Simulation summary

ordered Hg0.2Zn0.8S0.4Te0.6 in R3m, neutral Te(Hg) center, 40-atom cell, chemical potentials of the pure elements / DFT (r2SCAN) / E_f 1.95 eV
ordered Hf0.2Zr0.2Ti0.6N in R3m / HSE03 / density of states N(E) averaged over approximately E_F ± 0.4 eV 0.326 states/eV per atom
HfTiSnS6, neutral V(Ti) center in a sheet, 36-site supercell / hybrid DFT (HSE06) / EA 5.43 eV
Li2H6S3O in Cm / HSE06+D3 / mean atomic volume 13.9 A^3/atom
MgLa2CBi in P4/mmm, neutral V(Mg) center, 40-atom cell, chemical potentials of the pure elements / hybrid DFT (HSE06) (remark: doubtful: it includes the strain energy of another functional's geometry) / E_f 0.67 eV
(001) Ga4SiO8 surface in C2/m, film 15.1 angstroms in thickness / r²SCAN+D4 / surface energy γ 1.81 J/m2
Cs3MoO3F3 in R3, Nb substituting for Mo, 1 in 4 / DFT (r2SCAN) / ΔE_sub 0.07 eV
PtTe in R-3m, Cr(Pt) center, 1-in-14 replacement / hybrid DFT (HSE06) (remark: doubtful: it includes the strain energy of another functional's geometry) / ΔE_sub 0.89 eV
Pd7SnSb2 in I4/mmm / DFT (PBEsol) / density of states N(E) averaged over approximately E_F ± 0.4 eV 0.340 states/eV per atom
Ga2B4As3Sb3 in P3m1, Al(B) center (site 3 of 4), 1-in-12 replacement / PET-MAD-S 1.6 (machine-learned potential) / ΔE_sub 0.08 eV
(100) TiMo2Ga2 surface in P4/mbm, film 10.0 angstroms in thickness / hybrid DFT (HSE06) / E_vac − E_F 4.18 eV
potassium astatide in Fm-3m, neutral V(At) center, 32-site supercell / r²SCAN+D3(BJ) / total spin moment per cell 0.998 μB / maximum spin magnetic moment on a single atom 0.025 μB